Computed values

Ba3Au9Sn2 in Immm by r2SCAN meta-GGA -> states at the Fermi level per eV per atom of its element (Ba 5d) 0.34, states at the Fermi level per eV per atom of its element (Au 5d) 0.059, states at the Fermi level per eV per atom of its element (Sn 5s) 0.064, states at the Fermi level per eV per atom of its element (Sn 5p) 0.58
Ti4Rh2Zn3 in C2/m by r2SCAN meta-GGA -> states at the Fermi level per eV per atom of its element (Ti 3d) 0.86, states at the Fermi level per eV per atom of its element (Rh 4d) 0.33, states at the Fermi level per eV per atom of its element (Zn 3d) 0.014
VCu5Zn4 in P4/mmm by r2SCAN meta-GGA -> states at the Fermi level per eV per atom of its element (V 3d) 0.87, states at the Fermi level per eV per atom of its element (Cu 3d) 0.070, states at the Fermi level per eV per atom of its element (Zn 3d) 0.005
Pd3Cu12Au in P4/mmm by r2SCAN meta-GGA -> states at the Fermi level per eV per atom of its element (Pd 4d) 0.16, states at the Fermi level per eV per atom of its element (Cu 3d) 0.14, states at the Fermi level per eV per atom of its element (Au 5d) 0.051
Y4Rh7Ge6 in Im-3m by r2SCAN meta-GGA -> states at the Fermi level per eV per atom of its element (Y 4d) 0.57, states at the Fermi level per eV per atom of its element (Rh 4d) 0.47, states at the Fermi level per eV per atom of its element (Ge 4s) 0.033, states at the Fermi level per eV per atom of its element (Ge 4p) 0.35
Ta5Mn4Ru in P4/mmm by r2SCAN meta-GGA -> states at the Fermi level per eV per atom of its element (Ta 5d) 0.24, states at the Fermi level per eV per atom of its element (Mn 3d) 0.22, states at the Fermi level per eV per atom of its element (Ru 4d) 0.30
Pd7InBi2Sb2 in C2/m by r2SCAN meta-GGA -> states at the Fermi level per eV per atom of its element (Sb 5p) 0.53
Mg5Pd6Ga in Immm by r2SCAN meta-GGA -> states at the Fermi level per eV per atom of its element (Pd 4d) 0.23, states at the Fermi level per eV per atom of its element (Ga 4s) 0.083, states at the Fermi level per eV per atom of its element (Ga 4p) 0.67
bismuth antimonide in R3m by r2SCAN+rVV10 -> states at the Fermi level per eV per atom of its element (Bi 6s) 0.004, states at the Fermi level per eV per atom of its element (Bi 6p) 0.009, states at the Fermi level per eV per atom of its element (Sb 5s) 0.002, states at the Fermi level per eV per atom of its element (Sb 5p) 0.027
Eu3Ag2In9 in Immm by r2SCAN meta-GGA -> states at the Fermi level per eV per atom of its element (Eu 5d) 0.32, states at the Fermi level per eV per atom of its element (Eu 4f) 0.29, states at the Fermi level per eV per atom of its element (Ag 4d) 0.035, states at the Fermi level per eV per atom of its element (In 5s) 0.041, states at the Fermi level per eV per atom of its element (In 5p) 0.18
RhPd15Cu4 in P4/mmm by r2SCAN meta-GGA -> states at the Fermi level per eV per atom of its element (Rh 4d) 1.73, states at the Fermi level per eV per atom of its element (Pd 4d) 1.11, states at the Fermi level per eV per atom of its element (Cu 3d) 0.21
Ni3Zn2Al in P-3m1 by r2SCAN meta-GGA -> states at the Fermi level per eV per atom of its element (Ni 3d) 0.69, states at the Fermi level per eV per atom of its element (Zn 3d) 0.013, states at the Fermi level per eV per atom of its element (Al 3p) 0.44
VW3Mo4 in Pmmm by r2SCAN meta-GGA -> states at the Fermi level per eV per atom of its element (V 3d) 0.48, states at the Fermi level per eV per atom of its element (W 5d) 0.28, states at the Fermi level per eV per atom of its element (Mo 4d) 0.45
Mg2NiPd in P4/mmm by r2SCAN meta-GGA -> states at the Fermi level per eV per atom of its element (Ni 3d) 0.35, states at the Fermi level per eV per atom of its element (Pd 4d) 0.095
Ta14NbRu in Cmmm by r2SCAN meta-GGA -> states at the Fermi level per eV per atom of its element (Ta 5d) 0.91, states at the Fermi level per eV per atom of its element (Nb 4d) 1.04, states at the Fermi level per eV per atom of its element (Ru 4d) 0.40
La4SnP2 in I-42d by r2SCAN+rVV10 -> states at the Fermi level per eV per atom of its element (La 5d) 1.18, states at the Fermi level per eV per atom of its element (La 4f) 0.11, states at the Fermi level per eV per atom of its element (Sn 5s) 0.009, states at the Fermi level per eV per atom of its element (Sn 5p) 0.20, states at the Fermi level per eV per atom of its element (P 3p) 0.11